Calculated properties

tetragonal Na3GaI4 (sodium gallium iodide) (I4/mmm, tetragonal), +1.5% uniaxial strain along [110]
functional: HSE06
V/N: 35.2 Å^3/atom

rhombohedral HgPbSeTe (R3m, rhombohedral)
functional: LDA
V/N: 34.5 Å^3/atom

tetragonal Nb-Mo-Cu compound Nb3Mo2Cu (P4/mmm, tetragonal)
functional: HSE06
V/N: 16.0 Å^3/atom

tetragonal AuSn5Sb4 (gold tin antimonide) (I4/mmm, tetragonal)
functional: PET-OMat-S (machine-learned potential)
V/N: 28.5 Å^3/atom

MnAl6Ge2 (P-62m)
functional: r²SCAN
V/N: 15.8 Å^3/atom

tetragonal Pt-Au-Sn compound Pt9AuSn2 (P4/mmm, tetragonal), +3% biaxial strain in the (001) plane
functional: HSEsol
V/N: 15.8 Å^3/atom

GeSb2Te4 (I-4m2)
functional: GGA-PBEsol
V/N: 30.7 Å^3/atom

tetragonal As2Ca2Cl2OTi2 (I4/mmm, tetragonal), +0.75% biaxial strain in the (001) plane
functional: PET-OMat-S (machine-learned potential)
V/N: 19.7 Å^3/atom

cubic Co-Ga compound Co3Ga (Fm-3m, cubic)
functional: LDA
V/N: 10.7 Å^3/atom

tetragonal Cu-Pt-Al compound Cu2PtAl3 (P4/mmm, tetragonal)
functional: TPSS
V/N: 13.7 Å^3/atom

CdPt5Pd2 (I4/mmm)
functional: HSE06
V/N: 15.4 Å^3/atom

rhombohedral CaPS3 (R-3, rhombohedral)
functional: PET-OMat-S+D3(BJ) (machine-learned potential)
V/N: 22.7 Å^3/atom